DFT results

Ca<sub>3</sub>In<sub>2</sub>P<sub>4</sub> (Pnnm) (temperature: 300) was studied in Boltzmann equation in PET-MAD, on a structure that the potential relaxed and DFT didn't, where its share of the lattice thermal conductivity that is tunnelling between modes at 300 K by the Boltzmann equation in a learned potential equals 10 %, its share of the heat-carrying phonons' scattering that is by four-phonon collisions at 300 K by the Boltzmann equation in a learned potential equals 13 % and its free path beyond which half of the heat is carried at 300 K by the Boltzmann equation in a learned potential equals 19.8 nm.
IrKS<sub>2</sub> (R-3m) (temperature: 300) was studied in Boltzmann equation in PET-MAD, on a structure that the potential relaxed and DFT didn't, where its share of the lattice thermal conductivity that is tunnelling between modes at 300 K by the Boltzmann equation in a learned potential equals 0.0 %, its share of the heat-carrying phonons' scattering that is by four-phonon collisions at 300 K by the Boltzmann equation in a learned potential equals 17 % and its free path beyond which half of the heat is carried at 300 K by the Boltzmann equation in a learned potential equals 76.8 nm.
Cs<sub>2</sub>Cu<sub>2</sub>S<sub>4</sub>Sn (C2) (temperature: 300) was studied in Boltzmann equation in PET-MAD, on a structure that the potential relaxed and DFT didn't, where its share of the lattice thermal conductivity that is tunnelling between modes at 300 K by the Boltzmann equation in a learned potential equals 26 %, its share of the heat-carrying phonons' scattering that is by four-phonon collisions at 300 K by the Boltzmann equation in a learned potential equals 17 % and its free path beyond which half of the heat is carried at 300 K by the Boltzmann equation in a learned potential equals 5.9 nm.
Within Boltzmann equation in PET-MAD, on a structure that the potential relaxed and DFT didn't, NaO<sub>2</sub>Rh (R-3m) (temperature: 300, grain: 20) is found to have a share of the lattice thermal conductivity that is tunnelling between modes at 300 K by the Boltzmann equation in a learned potential of 1 %, a share of the heat-carrying phonons' scattering that is by four-phonon collisions at 300 K by the Boltzmann equation in a learned potential of 9 %, a free path beyond which half of the heat is carried at 300 K by the Boltzmann equation in a learned potential of 68.8 nm and a mean lattice thermal conductivity in grains of 20 nm at 300 K by the Boltzmann equation in a learned potential of 10.62 W/(m K).
Within Boltzmann equation in PET-MAD, on a structure that the potential relaxed and DFT didn't, La<sub>6</sub>O<sub>12</sub>W (R-3) (temperature: 300) is found to have a share of the lattice thermal conductivity that is tunnelling between modes at 300 K by the Boltzmann equation in a learned potential of 16 %, a share of the heat-carrying phonons' scattering that is by four-phonon collisions at 300 K by the Boltzmann equation in a learned potential of 4 % and a free path beyond which half of the heat is carried at 300 K by the Boltzmann equation in a learned potential of 26.1 nm.
wolframite-type magnesium tungstate (P2/c) (temperature: 300) was studied in Boltzmann equation in PET-MAD, on a structure that the potential relaxed and DFT didn't, where its share of the lattice thermal conductivity that is tunnelling between modes at 300 K by the Boltzmann equation in a learned potential equals 5 %, its share of the heat-carrying phonons' scattering that is by four-phonon collisions at 300 K by the Boltzmann equation in a learned potential equals 4 % and its free path beyond which half of the heat is carried at 300 K by the Boltzmann equation in a learned potential equals 22.9 nm.
Within Boltzmann equation in PET-MAD, on a structure that the potential relaxed and DFT didn't, yttrium oxide (Y<sub>2</sub>O<sub>3</sub>) (Ia-3) (temperature: 300, grain: 20) is found to have a share of the lattice thermal conductivity that is tunnelling between modes at 300 K by the Boltzmann equation in a learned potential of 7 %, a share of the heat-carrying phonons' scattering that is by four-phonon collisions at 300 K by the Boltzmann equation in a learned potential of 2 %, a free path beyond which half of the heat is carried at 300 K by the Boltzmann equation in a learned potential of 120.0 nm and a mean lattice thermal conductivity in grains of 20 nm at 300 K by the Boltzmann equation in a learned potential of 3.76 W/(m K).
Within Boltzmann equation in PET-MAD, on a structure that the potential relaxed and DFT didn't, IMgNZn (Pmma) (temperature: 300) is found to have a share of the lattice thermal conductivity that is tunnelling between modes at 300 K by the Boltzmann equation in a learned potential of 3 %, a share of the heat-carrying phonons' scattering that is by four-phonon collisions at 300 K by the Boltzmann equation in a learned potential of 15 % and a free path beyond which half of the heat is carried at 300 K by the Boltzmann equation in a learned potential of 21.3 nm.